With transition-state theory with Eckart tunneling on ωB97M-V//ωB97X-D3(BJ), we obtain for the gas-phase reaction Si(OCH3)3(CH2CH2CH3) + Si(NH2)4 → Si(NH2)(OCH3)2(CH2CH2CH3) + Si(NH2)3(OCH3) (second reactant: a molecular model of an amino group; surface modeled: silicon nitride) (remark: not checked against measurements; a lower saddle may exist) a log10(k∞/cm³ molecule⁻¹ s⁻¹) at 100 °C of -28.0, a log10(k∞/cm³ molecule⁻¹ s⁻¹) at 200 °C of -25.8, a log10(k∞/cm³ molecule⁻¹ s⁻¹) at 300 °C of -24.3 and a log10(k∞/cm³ molecule⁻¹ s⁻¹) at 400 °C of -23.3.
Calculations on the etch step (*O)3SiF + SF4(g) → (*O)2SiF2 + *OSF3 (SF4 breaking the Si-O back bond) on hydroxylated (101) face of α-cristobalite (SiO2) bearing 4.9 Q³ silanols per nm² (1.63 nm² surface cell) with transition-state theory on r2SCAN+rVV10 (remark: this method missed its lab check on barriers) yield a log10 of the elementary-step rate per free surface site in s⁻¹ from the gas at p = 1 Torr and T = 25 °C of -12.0, a log10 of the elementary-step rate per free surface site in s⁻¹ from the gas at p = 1 Torr and T = 250 °C of -6.7, a log10 of the elementary-step rate per free surface site in s⁻¹ from the gas at p = 1 Torr and T = 600 °C of -3.6, a log10 k (k in s⁻¹, reaction from the adsorbed state, 25 °C) of -9.8, a log10 k (k in s⁻¹, reaction from the adsorbed state, 250 °C) of -0.6 and a log10 k (k in s⁻¹, reaction from the adsorbed state, 600 °C) of 4.3.
With scalar-relativistic Hartree-Fock, we obtain for the F–Rb pair (neutral atoms, isolated) (b = 0 trajectory on the lowest electronic state found, as a function of relative translational energy) (remark: not checked against measurements) a minimum approach distance at an energy of 1000 eV of 0.4404 angstrom and a minimum approach distance at an energy of 3000 eV of 0.2872 angstrom.
With LAK on r2SCAN geometries, we obtain for an O atom (bonded to 1 In, 1 Ga and 1 Zn at 1.90 to 2.09 Å) in low-density non-crystalline InGaZnO4 (mass density 5.53 g/cm³) (defect-free, melt-quenched sample 7) (remark: such values missed their lab check; a learned potential made the glass) a ¹⁷O QCC (C_Q) of 3.68 MHz.